DFT-r2SCAN predicts that Au substituting for Zn (site 2 of 2) in Zn3WN4 [Pmn21] (1 in 12) has a M_tot per cell of 1 μ_B and a max. atomic spin moment ms of 0.242 μ_B.

vdW-DF-cx gives a neutral Cu vacancy (V_Cu) (site 2 of 3) in monoclinic Cu4Te2S [P2_1/m, no. 11] (28-site supercell, all Δμ = 0 relative to the elemental phases) (remark: doubtful: it includes the strain energy of another functional's geometry) a defect formation enthalpy ΔHf of 0.59 eV.